PBE+U gives Na5Mn4FeO10 (space group R-3m) a calculated gap between filled and empty bands at the mesh's k-points, which can be wider than the band gap (0 if under 0.1 eV) of 0.00 eV.

PBE+U predicts that Rb4BaV5O15 (space group C2/m) has a calculated gap between filled and empty bands at the mesh's k-points, which can be wider than the band gap (0 if under 0.1 eV) of 0.00 eV.

r2SCAN predicts that Li6Mn2CoO6 (space group C2/c) has a calculated gap between filled and empty bands at the mesh's k-points, which can be wider than the band gap (0 if under 0.1 eV) of 1.64 eV.

r2SCAN gives BaVCrO4 (space group Pmmn) a calculated gap between filled and empty bands at the mesh's k-points, which can be wider than the band gap (0 if under 0.1 eV) of 0.76 eV.

PBE+U predicts that Mn9Ag2CuO16 (space group C222) has a calculated gap between filled and empty bands at the mesh's k-points, which can be wider than the band gap (0 if under 0.1 eV) of 0.00 eV.

PBE+U predicts that Gd2Au6Tl3 (space group R-3c) has a calculated gap between filled and empty bands at the mesh's k-points, which can be wider than the band gap (0 if under 0.1 eV) of 0.00 eV.

r2SCAN predicts that BaMnOF4 (space group Fdd2) has a calculated gap between filled and empty bands at the mesh's k-points, which can be wider than the band gap (0 if under 0.1 eV) of 1.80 eV.

PBE+U predicts that GdNi9As5 (space group P63/mmc) has a calculated gap between filled and empty bands at the mesh's k-points, which can be wider than the band gap (0 if under 0.1 eV) of 0.00 eV.

PBE+U predicts that RbFeV2O7 (space group P2/c) has a calculated gap between filled and empty bands at the mesh's k-points, which can be wider than the band gap (0 if under 0.1 eV) of 2.21 eV.

PBE+U predicts that Bi2MnNiO6 (space group P21/c) has a calculated gap between filled and empty bands at the mesh's k-points, which can be wider than the band gap (0 if under 0.1 eV) of 0.61 eV.

PBE predicts that Nd2Cr4Si5 (space group Ibam) (remark: 4f levels left out) has a calculated gap between filled and empty bands at the mesh's k-points, which can be wider than the band gap (0 if under 0.1 eV) of 0.00 eV.

r2SCAN gives Li4MnB2O6 (space group Pnnm) a calculated gap between filled and empty bands at the mesh's k-points, which can be wider than the band gap (0 if under 0.1 eV) of 3.19 eV.

r2SCAN predicts that Li5Fe2Ni5O12 (space group C2) has a calculated gap between filled and empty bands at the mesh's k-points, which can be wider than the band gap (0 if under 0.1 eV) of 0.00 eV.

PBE gives Mn2V8CGe6 (space group P-31m) a calculated gap between filled and empty bands at the mesh's k-points, which can be wider than the band gap (0 if under 0.1 eV) of 0.00 eV.

PBE+U gives EuAuHg2In3 (space group Pmmn) a calculated gap between filled and empty bands at the mesh's k-points, which can be wider than the band gap (0 if under 0.1 eV) of 0.00 eV.

PBE+U gives brownmillerite Sr2MnGaO5 a calculated gap between filled and empty bands at the mesh's k-points, which can be wider than the band gap (0 if under 0.1 eV) of 0.00 eV.

r2SCAN predicts that Co2Ni2Nb2O9 (space group P-3c1) has a calculated gap between filled and empty bands at the mesh's k-points, which can be wider than the band gap (0 if under 0.1 eV) of 1.46 eV.

r2SCAN predicts that K2MnV4O13 (space group I4mm) has a calculated gap between filled and empty bands at the mesh's k-points, which can be wider than the band gap (0 if under 0.1 eV) of 0.96 eV.

PBE+U gives V2RhO5 (space group Cmcm) a calculated gap between filled and empty bands at the mesh's k-points, which can be wider than the band gap (0 if under 0.1 eV) of 0.00 eV.

PBE+U gives KMn2F7 (space group Cmmm) a calculated gap between filled and empty bands at the mesh's k-points, which can be wider than the band gap (0 if under 0.1 eV) of 1.35 eV.

PBE gives HfCr6Ga6 (space group Immm) a calculated gap between filled and empty bands at the mesh's k-points, which can be wider than the band gap (0 if under 0.1 eV) of 0.00 eV.

r2SCAN predicts that NaMn3Fe2O8 (space group R3m) has a calculated gap between filled and empty bands at the mesh's k-points, which can be wider than the band gap (0 if under 0.1 eV) of 0.00 eV.

PBE+U predicts that ScIn2Mn3O9 (space group P-3c1) has a calculated gap between filled and empty bands at the mesh's k-points, which can be wider than the band gap (0 if under 0.1 eV) of 1.16 eV.

PBE gives Hf2Cr3Ru (space group P63/mmc) a calculated gap between filled and empty bands at the mesh's k-points, which can be wider than the band gap (0 if under 0.1 eV) of 0.00 eV.